First-principles data

formula & symmetry & case & method & remark & result \\
\hline
ScTa3Re2 & Imm2 & - & RPBE & - & density of states N(E) averaged over approximately EF ± 0.4 eV 0.467 states/eV per atom \\
CrSi & P63/mmc & (11-20)-oriented surface, 6.2 Å thin film & DFT-PBE & doubtful & mean nearest-neighbour distance 2.171 Å; distance between the top and bottom atomic planes of the slab 4.449 Å; minimum nearest-neighbour distance 1.912 Å \\
ordered Ga0.75Al0.25P0.75As0.25 & R3m & (11-20)-oriented surface, 3.9 Å thin film & PET-OMAD-S (machine-learned potential) & - & surface energy γ 0.70 J/m2 \\
Rh3AgCu4 & P3m1 & - & PET-OMat-S (machine-learned potential) & - & bulk modulus B0 162 GPa \\